Calculated properties

With GGA-PBEsol, we obtain for monoclinic CoTa$_{2}$O$_{6}$ (C2/m, monoclinic) (-2.4% biaxial strain in the (001) plane) a maximum first-shell bond length around tantalum of 2.342 angstrom and an out-of-plane strain normal to (001) of 2.435 %.

Calculations on monoclinic InTaCl$_{8}$ (P2, monoclinic) (+1.5% biaxial strain in the (010) plane) with PBE+D3(BJ) yield a maximum first-shell bond length around tantalum of 2.576 angstrom and an out-of-plane strain normal to (010) of -1.422 %.

With GGA-PBEsol, we obtain for orthorhombic Pb$_{2}$BiTaO$_{6}$ (Amm2, orthorhombic) (-1% biaxial strain in the (001) plane) a maximum first-shell bond length around tantalum of 1.906 angstrom and an out-of-plane strain normal to (001) of 1.816 %.

Calculations on orthorhombic Ti$_{3}$TaAl$_{8}$ (Imm2, orthorhombic) (-2% biaxial strain in the (010) plane) with GGA-PBEsol yield a maximum first-shell bond length around tantalum of 2.938 angstrom and an out-of-plane strain normal to (010) of 1.423 %.

With GGA-PBEsol, we obtain for orthorhombic Ta$_{2}$O$_{5}$ (Pmm2, orthorhombic) (+1% biaxial strain in the (001) plane) a maximum first-shell bond length around tantalum of 2.385 angstrom and an out-of-plane strain normal to (001) of -0.608 %.

With r²SCAN, we obtain for orthorhombic Ta$_{10}$Ge$_{3}$Si$_{3}$ (Fmm2, orthorhombic) (+1% uniaxial strain along [100]) a maximum first-shell bond length around tantalum of 3.193 angstrom and a mean transverse strain ε$_{trans}$ of -0.276 %.

With GGA-PBEsol, we obtain for monoclinic TaNb$_{2}$VO$_{10}$ (Pm, monoclinic) (-1% uniaxial strain along [100]) a maximum first-shell bond length around tantalum of 2.175 angstrom and a mean transverse strain ε$_{trans}$ of 0.187 %.

With GGA-PBEsol, we obtain for orthorhombic TaW$_{2}$ (Fmmm, orthorhombic) (+2% uniaxial strain along [100]) a maximum first-shell bond length around tantalum of 2.790 angstrom and a mean transverse strain ε$_{trans}$ of -0.575 %.

With GGA-PBEsol, we obtain for Ta2TiSi6 (C222) (-3% uniaxial strain along [010]) a maximum first-shell bond length around tantalum of 2.753 angstrom and a mean transverse strain ε$_{trans}$ of 0.439 %.

With GGA-PBEsol, we obtain for orthorhombic TaNb$_{5}$N$_{6}$ (Pmm2, orthorhombic) (+1% biaxial strain in the (100) plane) a maximum first-shell bond length around tantalum of 2.222 angstrom and an out-of-plane strain normal to (100) of -0.661 %.